crystal  functional  heat of formation [eV atom⁻¹]
alpha-BaZn$_{2}$As$_{2}$  vdW-DF3-opt2  -0.72
AlB2-type lutetium diboride  BLYP  -0.62